Calculated properties

## gas-phase abstraction reaction of H atoms with Sn(CH<sub>3</sub>)<sub>4</sub> to give Sn(CH<sub>2</sub>)(CH<sub>3</sub>)<sub>3</sub> and H<sub>2</sub>
r2SCAN-D4//ωB97X-D3(BJ) results
remark: the same calculation in ωB97M-V missed its lab check on activation energies
Δ‡H at 298 K (doublet PES, referenced to separated reactants): 10.5 kJ mol⁻¹

## the gas-phase protolysis W(CH3O)Cl4 + CH3OH → W(CH3O)2Cl3 + HCl
PBE0-D3(BJ)//ωB97X-D3(BJ) results
remark: the same calculation in ωB97M-V missed its lab check on activation energies; the saddle lies below the separated products; strong spin-orbit coupling is left out
Δ‡H at 298 K (doublet PES, referenced to separated reactants): -23.0 kJ mol⁻¹

## gas-phase oxidative-addition pathway from Ir(CH<sub>2</sub>CHCH<sub>2</sub>)(CO)<sub>3</sub> + HI to IrH(CH<sub>2</sub>CHCH<sub>2</sub>)I(CO)<sub>3</sub>
r2SCAN-D4//ωB97X-D3(BJ) results
remark: the same calculation in ωB97M-V missed its lab check on activation energies; part of the path wasn't followed, so the barrier may be higher
enthalpic barrier at 298 K from infinitely separated reactants along the singlet reaction path: 27.1 kJ mol⁻¹

## gas-phase oxidative addition of HBr to RhCl(PF₃) to form RhHBrCl(PF₃)
r2SCAN-D4//ωB97X-D3(BJ) results
remark: the same calculation in ωB97M-V missed its lab check on activation energies
298 K activation enthalpy for the triplet channel measured from the separated-reactant asymptote: -43.4 kJ mol⁻¹

## Ir(Me-amd)(CO)<sub>2</sub> + H<sub>2</sub>O → IrH(Me-amd)(OH)(CO)<sub>2</sub> (oxidative addition, gas phase), Me-amd: N,N'-dimethylacetamidinate
ωB97M-V//ωB97X-D3(BJ) results
remark: this method missed its lab check on activation energies
enthalpic barrier at 298 K from infinitely separated reactants along the singlet reaction path: 154.0 kJ mol⁻¹

## gas-phase reaction MoO2Br2 + Si(NH2)(OSiH3)3 → MoO(OSi(OSiH3)3)(NH2)Br2, second reactant: a molecular model of an amino group on oxide; surface modeled: silicon oxynitride
r2SCAN-D4//ωB97X-D3(BJ) results
remark: not checked against measurements; another of the model's groups binds in the highest saddle, which may lie too low
enthalpic barrier at 298 K from infinitely separated reactants along the singlet reaction path: 7.9 kJ mol⁻¹

## gas-phase ligand exchange between ZnCl<sub>2</sub> and SiH(CH<sub>3</sub>)<sub>3</sub> to form ZnHCl and SiCl(CH<sub>3</sub>)<sub>3</sub>
CCSD(T)//ωB97X-D3(BJ) results
remark: not checked against measurements; its basis overbinds saddles with such heavy atoms, so the barrier is probably too low
enthalpic barrier at 298 K from infinitely separated reactants along the singlet reaction path: 76.7 kJ mol⁻¹

## the gas-phase protolysis Si(CH3)4 + CH3C(O)OH → Si(CH3)3(OC(CH3)(O)) + CH4
r2SCAN-D4//ωB97X-D3(BJ) results
remark: the same calculation in ωB97M-V missed its lab check on activation energies
enthalpic barrier at 298 K from infinitely separated reactants along the singlet reaction path: 148.8 kJ mol⁻¹